Calculations on tetragonal Cd$_2$SeTe (P-4m2, No. 115) (+1% biaxial strain in the (001) plane) with PBEsol yield a calculated E$_g$^dir of 0.413 eV.
In experiments on Mg2Si (Fm-3m), the smallest direct gap is 2.17 eV. Calculations on cubic magnesium silicide with PBEsol+SOC (remark: doubtful: the gap is so narrow that the bands may be crossed or inverted) yield a calculated E$_g$^dir of 1.866 eV.